Compound & Symmetry & System & Functional & Plasma energy of the free electrons [eV] \\
\hline
Zr2ZnN & Cmcm & - & r2SCAN, from the optical spectrum & 3.16 \\
Mo$_{3}$Ti$_{5}$ & C2/m & wavelength: 633, thickness: 10 & r2SCAN+rVV10, from the optical spectrum & 3.58 \\